Calculated properties

compound  space group  theory  remark  hole conductivity effective mass (directional harmonic mean) [m₀]
ordered CsSnTe$_{2.5}$S$_{0.5}$  P1  PBEsol  doubtful  1.234